GW (G₀W₀@PBEsol) gives AuCl3 in P2_1/c, no. 14 (at 2 GPa) a calculated Eg (direct) of 2.698 eV.

SevenNet-0 (machine-learned potential) predicts that TiZrO4 in C2/m has an atomic volume of 13.8 Å3/atom.

DFT (r2SCAN) gives TiMoCo3Ga3 in P-4m2, no. 115 a DOS near EF (about ±0.2 eV) of 0.610 states/eV per atom.

vdW-DF-C09 predicts that Ba2Ge2AsP3 in C2, no. 5 has an atomic volume of 26.0 Å3/atom.

MACE-MPA-0 (machine-learned potential) predicts that Re3VS4Te4 in R3m has an incompressibility of 77 GPa.

r²SCAN+rVV10 predicts that HfNbZrS6 in R3, no. 146 has a DOS near EF (about ±0.2 eV) of 0.486 states/eV per atom, a VRH shear modulus G of 28.52 GPa, a Young's modulus E in the Hill approximation of 69.48 GPa, an elastic stiffness coefficient c11 of 150.6 GPa, an elastic stiffness coefficient c12 of 30.95 GPa and an elastic stiffness coefficient c13 of 9.05 GPa.

WC gives Rb2TlAuH6 in Fm-3m a DOS near EF (about ±0.2 eV) of 0.180 states/eV per atom, a VRH shear modulus G of 20.68 GPa, a Young's modulus E in the Hill approximation of 49.09 GPa, a polycrystalline Poisson's ratio ν (Hill average) of 0.187, a longitudinal sound velocity vl (polycrystalline) of 2.905 km/s and a transverse wave speed cT in a polycrystalline solid of 1.802 km/s.

DFT-PBEsol predicts that zinc-blende BeS (ε_biax = -2% in the (001) plane) has a harmonic mean of the directional hole effective masses of 0.450 mₑ, a strain energy of 6.750 meV per atom and a mean in-plane stress σ∥ (positive = tensile) of -3.710 GPa.

r²SCAN+rVV10 gives C5FeSe5 in C2/c, no. 15 a harmonic mean of the directional hole effective masses of 1.164 mₑ.

hybrid DFT (HSE06) gives AgSeO2F in P2_1/m, no. 11 a calculated Eg (direct) of 4.128 eV and a harmonic mean of the directional hole effective masses of 3.899 mₑ.

hybrid DFT (HSE06) predicts that NbRuCoPt in Pmmm, no. 47 (ε_biax = -1.5% in the (001) plane) has a calculated bandgap energy of 0.00 eV.

hybrid DFT (HSE06) predicts that In4SiO8 in C2/m (at 4 GPa) has a calculated bandgap energy of 2.93 eV.